{"formula": "AlInGa4N6", "sg": "Cm", "xc": "LDA", "remark": "doubtful: it includes the strain energy of another functional's geometry", "enthalpy of mixing ΔH_mix from the P31m end members AlIn5N6 and AlGa5N6 [meV per atom]": 14.74}